DFT results

crystal & case & functional & remark & result \\
\hline
amorphous HfO2 with 6.7 OH/nm² & reaction O-H* + HfCl4 → O-HfCl3* + HCl at a full inhibitor layer of butanethiol (bound by BuSH + OH* → C4H9S* + H2O; 3.3 per nm²), less one molecule per cell,, 1.19 nm² cell & r²SCAN+rVV10 & not checked against measurements; one patch of a glass that a learned potential made & reaction energy (from the separated reactants to the adsorbed products) -1.22 eV \\
elementary step SiClI2* → SiClI* + I* on the Si-terminated (011) surface of PtSi (axes b < a < c) & - & RPBE//rev-vdW-DF2 & not checked against measurements; a bond is so stretched that an adsorbate may be little more than its pieces & reaction energy (each species adsorbed separately) -0.33 eV \\
organosilicate glass (SiCOH) with CH3/Si = 1 (Si22C22O33H66 model) & reaction Si-O + H2 → Si-H + H-O of one molecule with one Si-O bond, lowest found in a search over such bonds & r²SCAN+rVV10 & this method missed its lab check on reaction energies; the glass is a bond-switching model & reaction energy (from the free gas and the empty glass, negative if favourable) 0.81 eV \\
HCl* + O* → OH* + Cl* on the Ni-terminated δ-Ni2Si(100) surface (b < a < c) & - & RPBE//rev-vdW-DF2 & not checked against measurements & reaction energy (each species adsorbed separately) -1.07 eV \\
reaction Al(CH3CH(CH2)CH3)2(acac)* → Al(CH3CH(CH2)CH3)(acac)* + CH3CH(CH2)CH3* on Al-terminated θ-CuAl2(001) & acac: acetylacetonate & rev-vdW-DF2 & this method puts whole depositions too far uphill & reaction energy (each species adsorbed separately) -0.34 eV \\
Si(111), with one H on each top Si atom & etch step F2(g) → F (on a further H) + F (on a further Si), with the surface's Si-H parted, which frees HF (the first reaction of F2 near the Si-H end group's bond of (*Si)3SiH), 1.15 nm² cell & ωB97M-V//r²SCAN+rVV10 & not checked against measurements & reaction energy (from the separated reactants to the product) -6.83 eV \\
clean GaN(10-10), with one In atom in the nearest like top site that isn't bonded to the site & reaction NH3(g) → NH2* + H* (dissociative adsorption; NH2 goes to the Ga atom and H to the N atom) at two bonded surface atoms (bare Ga and bare N), 1.32 nm² cell & r²SCAN+rVV10 & not checked against measurements & reaction energy (from the separated reactants to the product) -2.62 eV \\
CFCO* dissociation into CF* and CO* on Ru(0001) & - & rev-vdW-DF2 & not checked against measurements & reaction energy (each species adsorbed separately) -1.30 eV \\